When cubic Hg₄Te₃Se (space group P-43m) is calculated with PBE (remark: doubtful: it includes the strain energy of another functional's geometry), the mixing enthalpy with respect to F-43m HgTe and F-43m HgSe is 8.300 meV atom⁻¹.

We ran revPBE+D3(BJ) on tetragonal Hg₂TeSe (space group P-4m2) and found that its mixing enthalpy with respect to F-43m HgTe and F-43m HgSe is 9.388 meV atom⁻¹.